Calculated properties

[r²SCAN] cubic cesium silver iron chloride, neutral chlorine monovacancy (V_Cl), 40-atom cell (remark: not the ground state): mean outward shift of the defect site's first shell of neighbours = 0.107 Å, largest shift of a host atom = 0.247 Å